Simulation summary

According to N12, neutral Rh on the Bi site (Rh_Bi) in RhBiS2 in R-3m, No. 166 (relative to the pure elements, supercell of 28 atoms) (remark: doubtful: it includes the strain energy of another functional's geometry) has a formation energy of 0.45 eV.
According to GGA-PBEsol, a substitutional Ag impurity at the Pd site (Ag_Pd) (site 3 of 7) in Fe3Pd13 in Amm2, No. 38 (site fraction 1/26) (remark: doubtful) has a net spin moment of the cell of 27.52 μB.
At the GGA-PBEsol level, the (11-20) surface of InGa4Bi in P6/mmm (4.7 Å film) (remark: doubtful) shows a density of states within about 0.2 eV of the Fermi level of 0.428 states/eV per atom.
According to r²SCAN, a substitutional N impurity at the S site (N_S) (site 4 of 4) in In3GaS4Te2 in Cm, No. 8 (site fraction 1/12) has a density of states within about 0.4 eV of the Fermi level of 0.138 states/eV per atom.
At the GGA-PBEsol level, a substitutional Si impurity at the In site (Si_In) in D019 Ni3In (site fraction 1/6) shows a density of states within about 0.4 eV of the Fermi level of 1.170 states/eV per atom, a spin polarisation near the Fermi level of -11.52 % and a largest spin moment on one atom of 0.116 μB.
At the r²SCAN level, the (010) surface of SrPdNiGa5 in Imm2, No. 44 (10.7 Å thin film) shows a mean distance to the nearest neighbour of 2.514 Å, a distance between the film's outermost nuclei of 9.650 Å and a shortest distance between two atoms of 2.256 Å.
At the SOGGA level, Nb substituting for La in delafossite LaCuO2 in R-3m (1 in 8) (remark: doubtful: the moment doesn't fit the electron count, so bands are partly filled on this k-mesh) shows a net spin moment of the cell of 0.939 μB and a largest spin moment on one atom of 0.669 μB.
According to r²SCAN+rVV10, a substitutional Cd impurity at the Ca site (Cd_Ca) in CaMgNi2In4 in Amm2, No. 38 (site fraction 1/4) has a density of states within about 0.4 eV of the Fermi level of 0.408 states/eV per atom.
According to rev-vdW-DF2, a neutral W-on-Nb antisite (site 3 of 3) in a sheet of Nb3WSe8 (36-atom cell) has a work function of 5.65 eV.
According to GFN1-xTB (tight binding), Sb substituting for Se (site 3 of 4) in Ti2WMoSe8 in Imm2 (1 in 16) (remark: doubtful: it relaxed to a cell whose proportions differ from the given one's by over 8%) has a density of states within about 0.4 eV of the Fermi level of 0.572 states/eV per atom.
At the LDA level, Sn2Cd2PbSeTe4 in Cmmm, No. 65 shows a theoretical band gap of 0.00 eV.
At the GGA-PBEsol level, PbSnO3 in R-3 shows a formation energy of -1.49 eV/atom.